LAK on r²SCAN geometries run on melt-quenched amorphous InGaZnO4 (quench rate 3 K/ps), O atom (bonded to 1 In, 1 Ga and 1 Zn; 3.29 Å from the defect) at an O vacancy (charge 0; the missing O was bonded to 1 In, 1 Ga and 1 Zn; nearest metals Ga at 1.6 Å, Zn at 1.6 Å, In at 1.9 Å, Ga at 3.5 Å and Ga at 3.6 Å) (remark: such values missed their lab check; a learned potential made the glass) finished: quadrupole coupling C_Q of ¹⁷O = 4.72 MHz
r2SCAN meta-GGA run on a-Ga-Zn-O (cation ratio Ga:Zn = 2:1), O atom (bonded to 1 Ga and 2 Zn; 3.64 Å from the defect) at interstitial H (charge -1; as a hydroxyl; nearest metals Ga at 2.4 Å, Ga at 2.4 Å, Ga at 2.7 Å, Zn at 2.8 Å and Ga at 3.1 Å) (remark: such values missed their lab check; a learned potential made the glass; metals trap two of the electrons; includes a lasting rearrangement of the glass; the sign means little, as η is near 1) finished: quadrupole coupling C_Q of ¹⁷O = -4.45 MHz, field-gradient asymmetry η = 0.97
r2SCAN meta-GGA run on In2O3 in the amorphous phase, O atom (bonded to 4 In; 2.47 Å from the defect) at interstitial H (charge -1; as H on metal; nearest metals In at 1.7 Å, In at 2.2 Å, In at 2.6 Å, In at 2.8 Å and In at 2.9 Å) (remark: such values missed their lab check; a learned potential made the glass; usually not the lowest form at this charge) finished: quadrupole coupling C_Q of ¹⁷O = 1.21 MHz, field-gradient asymmetry η = 0.48
LAK on r²SCAN geometries run on amorphous Ga-Zn oxide (Ga:Zn = 5:1), O atom (bonded to 2 Ga; to 3 Ga without the defect; 1.61 Å from the defect) at interstitial H (charge +1; as a hydroxyl; nearest metals Ga at 2.3 Å, Ga at 2.4 Å, Ga at 2.5 Å, Ga at 2.6 Å and Ga at 3.4 Å) (remark: such values missed their lab check; a learned potential made the glass; includes a lasting rearrangement of the glass) finished: quadrupole coupling C_Q of ¹⁷O = -4.59 MHz
r²SCAN with semicore states run on a-In-Zn-O (cation ratio In:Zn = 1:2), O atom (bonded to 1 In and 3 Zn at 1.95 to 2.14 Å), pristine, quenched model 7 (remark: such values missed their lab check; a learned potential made the glass) finished: quadrupole coupling C_Q of ¹⁷O = 2.39 MHz
LAK on r²SCAN geometries run on a-In-Ga-O (cation ratio In:Ga = 1:5), O atom (bonded to 1 In and 2 Ga; 3.34 Å from the defect) at an O vacancy (charge 0; the missing O was bonded to 3 Ga; nearest metals Ga at 1.5 Å, Ga at 1.8 Å, Ga at 2.4 Å, Ga at 2.9 Å and In at 3.6 Å) (remark: such values missed their lab check; a learned potential made the glass) finished: quadrupole coupling C_Q of ¹⁷O = 4.85 MHz
LAK on r²SCAN geometries run on a-In-Zn-O (cation ratio In:Zn = 2:1), O atom (bonded to 3 In and 1 Zn; to 4 In and 1 Zn without the defect; 2.49 Å from the defect) at an O vacancy (charge +2; the missing O was bonded to 3 In and 1 Zn; nearest metals In at 2.0 Å, Zn at 2.4 Å, In at 2.5 Å, In at 2.6 Å and Zn at 3.2 Å) (remark: such values missed their lab check; a learned potential made the glass) finished: quadrupole coupling C_Q of ¹⁷O = -1.62 MHz
LAK on r²SCAN geometries run on amorphous multicomponent oxide with In, Ga and Zn cations in a mole ratio of 1:4:1, O atom (bonded to 3 Ga; 3.17 Å from the defect) at an O vacancy holding one H (charge +1; as H on metal; the missing O was bonded to 2 Ga; nearest metals Ga at 1.8 Å, Ga at 2.4 Å, Zn at 2.7 Å, Ga at 2.9 Å and Zn at 3.0 Å) (remark: such values missed their lab check; a learned potential made the glass; the sign means little, as η is near 1) finished: quadrupole coupling C_Q of ¹⁷O = -5.20 MHz
LAK on r²SCAN geometries run on amorphous multicomponent oxide with In, Ga and Zn cations in a mole ratio of 5:1:3, O atom (bonded to 3 In and 1 Zn; 3.18 Å from the defect) at an O vacancy (charge +2; the missing O was bonded to 1 In and 3 Zn; nearest metals Zn at 2.2 Å, In at 2.2 Å, Zn at 2.3 Å, Zn at 2.3 Å and In at 2.8 Å) (remark: such values missed their lab check; a learned potential made the glass) finished: quadrupole coupling C_Q of ¹⁷O = -3.06 MHz
r²SCAN with semicore states run on a-In-Zn-O (cation ratio In:Zn = 1:5), O atom (bonded to 1 In and 4 Zn at 2.01 to 2.31 Å), pristine, quenched model 5 (remark: such values missed their lab check; a learned potential made the glass) finished: quadrupole coupling C_Q of ¹⁷O = 2.41 MHz
r²SCAN with semicore states run on amorphous multicomponent oxide with In, Ga and Zn cations in a mole ratio of 3:2:1, O atom (bonded to 2 In and 2 Zn at 1.98 to 2.21 Å), pristine, quenched model 6 (remark: such values missed their lab check; a learned potential made the glass) finished: quadrupole coupling C_Q of ¹⁷O = -1.85 MHz
LAK on r²SCAN geometries run on a-In-Ga-O (cation ratio In:Ga = 1:2), O atom (bonded to 2 In and 1 Ga; to 1 In and 2 Ga without the defect; 1.91 Å from the defect) at an O vacancy (charge +2; the missing O was bonded to 2 In and 2 Ga; nearest metals In at 2.0 Å, Ga at 2.3 Å, Ga at 2.4 Å, In at 2.5 Å and In at 3.5 Å) (remark: such values missed their lab check; a learned potential made the glass) finished: quadrupole coupling C_Q of ¹⁷O = 4.99 MHz
HSE06 on r²SCAN geometries run on amorphous Ga2O3, O atom (bonded to 3 Ga; 3.93 Å from the defect) at interstitial H (charge +1; as a hydroxyl; nearest metals Ga at 2.4 Å, Ga at 2.4 Å, Ga at 2.6 Å, Ga at 2.7 Å and Ga at 3.4 Å) (remark: such values missed their lab check; a learned potential made the glass) finished: quadrupole coupling C_Q of ¹⁷O = 6.00 MHz
LAK on r²SCAN geometries run on amorphous multicomponent oxide with In, Ga and Zn cations in a mole ratio of 3:1:1, O atom (bonded to 2 In and 1 Ga at 1.85 to 2.12 Å), pristine, quenched model 7 (remark: such values missed their lab check; a learned potential made the glass) finished: quadrupole coupling C_Q of ¹⁷O = 3.92 MHz
LAK on r²SCAN geometries run on a-In-Zn-O (cation ratio In:Zn = 5:1), O atom (bonded to 3 In and 1 Zn; 2.93 Å from the defect) at an O vacancy holding two H (charge +2; as one H on metal and a hydroxyl; the missing O was bonded to 3 In; nearest metals In at 2.0 Å, In at 2.3 Å, In at 2.7 Å, Zn at 2.8 Å and In at 3.5 Å) (remark: such values missed their lab check; a learned potential made the glass) finished: quadrupole coupling C_Q of ¹⁷O = 1.05 MHz
HSE06 on r²SCAN geometries run on a-Ga-Zn-O (cation ratio Ga:Zn = 1:5), O atom (bonded to 1 Ga and 3 Zn; 3.15 Å from the defect) at an O vacancy with one H 2.5 Å away (charge -1; as H on metal; the missing O was bonded to 1 Ga and 3 Zn; the metals nearest to the vacant site are Ga at 1.6 Å, Zn at 1.6 Å, Zn at 1.7 Å, Zn at 2.5 Å and Ga at 3.2 Å) (remark: such values missed their lab check; a learned potential made the glass; metals trap two of the electrons, and in HSE06 such forms are almost never as stable as charge +1) finished: quadrupole coupling C_Q of ¹⁷O = 3.74 MHz